Computed values

Compound & Symmetry & Functional & Result & measured \\
\hline
AlZnON & Pmc2$_1$, no. 26 & r2SCAN meta-GGA & bulk elastic modulus 172 GPa & - \\
InPd$_{12}$La$_4$ & Im$\bar{3}$m, no. 229 & r2SCAN meta-GGA & minimum palladium–indium bond distance d$_{min}$ 2.64 angstrom; Pd–Pd nearest-neighbor distance 2.76 angstrom; minimum lanthanum–palladium bond distance d$_{min}$ 3.07 angstrom & - \\
BaGeSe$_3$ & C2/m, no. 12 & r2SCAN+rVV10 & elastic shear modulus 10.1 GPa; Young's modulus 27.3 GPa; negative ratio of transverse to axial strain 0.35; ρ$_{calc}$ 5.07 g/cm3; bulk modulus −V(∂P/∂V) 28.8 GPa; universal anisotropy index A^U 4.1 & BaGeSe3 (Pnnm): density = 4.93 g/cm³ (single crystal, X-ray density, X-ray diffraction) \\
Li6FeH8 & Fm-3m & r2SCAN meta-GGA & E$_{hull}$ 21 meV atom⁻¹; cohesive energy 2.59 eV/atom; ρ$_{calc}$ 1.48 g/cm3 & - \\